When dissociative electron capture by gaseous Bi(SH)3 to form the Bi(SH)2⁻ anion and neutral SH is calculated with CCSD(T)//ωB97X-D3(BJ) (remark: not checked against measurements), the thermochemical onset at 0 K is 0.25 eV.

When gaseous RuCl3Br⁻ (quartet, anion of: bromotrichlororuthenium) is calculated with PBE0-D3(BJ)//ωB97X-D3(BJ), the quartet-to-sextet electronic energy change is 0.13 eV and the electronic energy of the doublet relative to the quartet is 0.48 eV.

When the first intermediate in the aqueous cleavage of the Si-H bond of Si-H on the dimer of a nine-atom cage cut from Si(100) and capped with H (a cluster model of silicon) by F⁻ (3 further explicit waters, etchant at 1 mol/L, associative path; at this point: adduct) is calculated with B3LYP-D4/C-PCM, the length of the Si–H bond to the leaving group is 1.497 angstrom, the new Si–O bond length is 1.879 angstrom and the bond angle between the newly attached and departing groups is 90 degrees.

When the gas-phase ion-pair formation e⁻ + RuCpH(CO) → RuCp(CO)⁺ + H⁻ + e⁻ is calculated with r²SCAN-D4//ωB97X-D3(BJ) (remark: not checked against measurements), the thermochemical onset at 0 K is 8.89 eV.

When C49 HfSi2 (space group Cmcm) is calculated with RPBE + Boltzmann transport (remark: the same calculation in r2SCAN missed its lab check), the electrical resistivity due to phonon scattering at 295 K, current along a is 15.4 μΩ-cm, the ρph along the b axis at 295 K is 40.4 μΩ-cm, the electrical resistivity due to phonon scattering at 295 K, current along c is 13.1 μΩ-cm and the direction-averaged phonon-limited resistivity at 295 K is 18.1 μΩ-cm.

We ran r²SCAN+rVV10 on one Ru atom on suspended graphene with a C mono-vacancy under 4% tensile biaxial strain (remark: not checked against measurements; leaving the opening costs more) and found that its ΔE‡ for passage through the sheet, relative to the landing site is 2.10 eV.

When atomic Si adsorbed on Al-terminated γ-TiAl(110) is calculated with r²SCAN+rVV10//rev-vdW-DF2 (remark: the same calculation in rev-vdW-DF2 missed its lab check; the slab's lower magnetic state isn't used), the formation energy ΔEf with respect to gaseous SiH4 and H2 is -0.16 eV.

When an O vacancy holding two H in amorphous In-Ga-Zn oxide (In:Ga:Zn = 2:1:2) (mean over sites) is calculated with DD-PBE0 + transition-state theory with r²SCAN prefactors (remark: a learned potential made the glass; not checked against measurements; a larger cell would probably lower r2SCAN's barrier at some sites), the common logarithm of the lowest-barrier rate per second for two H on metal sites combining into H2, q = 0, 100 °C is -7.7, the common logarithm of the lowest-barrier rate per second for two H on metal sites combining into H2, q = 0, 250 °C is -1.6 and the common logarithm of the lowest-barrier rate per second for two H on metal sites combining into H2, q = 0, 400 °C is 1.7.

We ran rev-vdW-DF2//r²SCAN+rVV10 on the reaction O-H* + (O)2WF4* → (O)3WF3* + HF (later ligand exchange; following O-H* + WF6 → O-WF5* + HF and then O-H* + O-WF5* → (O)2WF4* + HF; the grafted W is bonded to two O of the surface) on amorphous SiO2 with 4.1 OH per nm² (1.45 nm² cell) (remark: r2SCAN+rVV10 missed its lab check on barriers; a higher saddle may lie on the way; may be largely strain; one patch of a glass that a learned potential made) and found that its reaction barrier is 2.04 eV and its barrier for the back reaction of the adsorbed products is 0.08 eV.

We ran HSE06 on r²SCAN+rVV10 geometries on Ta on the Ga site at the 180° domain boundary on the (21-30) plane in wurtzite GaN (IDB* wall with one kink per 2.5 unit cells, moving by kink propagation, q = +2, wall area per defect 87 Å²) (remark: not checked against measurements; uncorrected for its images' field, which can attract the wall) and found that its binding energy of the defect to the domain wall, positive for attraction is 0.197 eV and its absolute energy difference between the two domains is 0.000 eV.

We ran RPBE ΔSCF on r²SCAN+rVV10 geometries on an N atom (bonded to C and N, and to Mo of the surface) of intact adsorbed 1,2,4-triazole on Mo(110), with half a layer of O in threefold hollows (2×1) (coverage 0.89 per nm²) (remark: not checked against measurements) and found that its core-level N 1s binding-energy shift (relative to N bonded to C and N in gaseous triazole, after adding the adsorbate-free surface's work function) is -0.58 eV.

When the reaction C4H12NOSi* + H2 → C4H13NOSi + H* at a full inhibitor layer of bis(dimethylamino)dimethylsilane (bound by SiMe2(NMe2)2 + H* → SiC4H12N* + C2H7N; 2.0 per nm²) on OH-terminated amorphous TiO2 (4.1 OH nm⁻²) (A = 1.46 nm², P = 10 Pa) is calculated with transition-state theory on r²SCAN+rVV10 (remark: this method missed its lab check on layers' densities and losses; one patch of a glass that a learned potential made), the activation energy of the reaction from the adsorbed state, from the local Arrhenius slope at 250 °C is 1.68 eV, the lg(A/s⁻¹) for the forward reaction of the adsorbed reactant, T = 250 °C is 11.5, the log10 of the first-order rate constant for reaction of the adsorbed species, in s⁻¹, at 250 °C is -4.7, the log10 of the backward rate constant (s⁻¹) at 250 °C is 12.0, the Ea for desorption of the gaseous product (Arrhenius, 250 °C) is 0.93 eV and the log10 of the frequency factor for desorption of the gaseous product in s⁻¹ at 250 °C is 18.7.